First-principles data

- Ti<sub>2</sub>TcO<sub>6</sub> (space group #60): DFT-r2SCAN compression modulus 233 GPa
- Bi (space group #12): r2SCAN+rVV10 theoretical band-gap energy 0.0 eV [experiment: Bi (phase not stated): band gap 0.8 eV (monolayer, planar honeycomb bonded to SiC(0001), topologically nontrivial gap)]
- Hf<sub>4</sub>S<sub>5</sub> (space group #38), spin-unpolarized: r2SCAN+rVV10 volume 18 Å3/atom
- BiOS (space group #3): r2SCAN+rVV10 net magnetization 0.0 μB/atom
- Nd<sub>2</sub>CuRhO<sub>6</sub> (space group #14): DFT-r2SCAN (remark: 4f moments left out) net magnetization 0.2 μB/atom
- InGaSb<sub>4</sub> (space group #156): r2SCAN+rVV10 density 5.97 g/cm³, energy relative to competing phases 29 meV/atom, atomisation energy per atom 2.92 eV per atom, Fermi-level density of states 0.12 per eV per atom
- ZrCoNi<sub>4</sub> (space group #216): DFT-r2SCAN density 8.61 g/cm³, energy relative to competing phases 29 meV/atom, atomisation energy per atom 5.12 eV per atom, Fermi-level density of states 0.62 per eV per atom
- Pd<sub>2</sub>CuHg (space group #123), (102) surface: DFT-r2SCAN E<sub>surf</sub> 1.2 J m-2
- MgRu<sub>2</sub>Se<sub>5</sub> (space group #31): r2SCAN+rVV10 theoretical band-gap energy 0.8 eV
- HfMoMn (space group #74): DFT-r2SCAN maximum local moment m<sub>max</sub> 2.53 μB, saturation magnetisation μ_0M_s 0.00 T, spin polarization ratio at the Fermi energy (absolute value) 0.00 %, energy of the lowest non-ferromagnetic order relative to the ferromagnetic state -64 meV per magnetic atom
- PdB (space group #225): DFT-r2SCAN volume 11 Å3/atom
- BaNb<sub>2</sub>Co<sub>2</sub>As<sub>4</sub> (space group #164): DFT-r2SCAN density 6.77 g/cm³, energy relative to competing phases 103 meV/atom, atomisation energy per atom 4.58 eV per atom, Fermi-level density of states 0.11 per eV per atom
- V<sub>2</sub>CoRu<sub>3</sub>GeAs (space group #25), double counting: fixed, bands: r2scan, kelvin: 600: r2SCAN+DMFT at 600 K with a fixed double counting, paramagnetic DMFT gap in the paramagnetic phase 0.0 eV, maximum persistent local moment μ<sub>loc</sub> (one Cartesian component, paramagnetic DMFT) 0.67 μB, maximum instantaneous local moment along a single axis (DMFT) 1.87 μB
- TiNi<sub>6</sub>Si (space group #123): OFR2 volume 11 Å3/atom
- Mg<sub>3</sub>ZrO<sub>5</sub> (space group #14): DFT-r2SCAN theoretical smallest valence-to-conduction band separation at the same k-point 4.35 eV
- NiPtGeO5 (space group P-1): r2SCAN+U formation energy per atom -1.3 eV per atom
- CsClO<sub>4</sub> (space group #141): a learned potential, harmonic, on a structure that the potential relaxed and DFT didn't lowest Γ-point optical phonon frequency from a machine-learned potential (negative if imaginary) 14 cm⁻¹, highest zone-centre mode wavenumber from an ML force field neglecting LO/TO splitting 1152 cm⁻¹, MLIP-predicted frequency of the softest cell-doubling mode (negative for an unstable mode) -8 cm⁻¹, highest phonon frequency from a machine-learned interatomic potential 1193 cm⁻¹
- hexagonal BaMn3RuF11 (space group P6_3, #173): DFT-r2SCAN formation energy per atom -2.9 eV per atom
- Na<sub>2</sub>Zn<sub>2</sub>O<sub>3</sub> (space group #92): DFT-r2SCAN formation energy per atom -1.5 eV per atom
- zinc-blende SnGe: G0W0 from HSE06 with spin-orbit coupling signed inversion gap at the G0W0 level (negative when bands are inverted) -0.22 eV, G₀W₀ margin of the topological class 0.22 eV, lasting inversion energy from one-shot GW 0.00 eV
- GeMoSe<sub>5</sub> (space group #2): r2SCAN+rVV10 formation energy per atom -0.4 eV per atom
- Co4NiIr5 (space group Amm2), (051) surface: DFT-r2SCAN E<sub>surf</sub> 2.4 J m-2
- TiPt<sub>3</sub> (space group #194): DFT-r2SCAN net magnetization 0.0 μB/atom
- PdTiO<sub>2</sub> (space group #11): r2SCAN+U (remark: the magnetic order is undecided) saturation magnetisation μ_0M_s 0.05 T, spin polarization ratio at the Fermi energy (absolute value) 50 %, energy of the lowest non-ferromagnetic order relative to the ferromagnetic state 0.0 meV per magnetic atom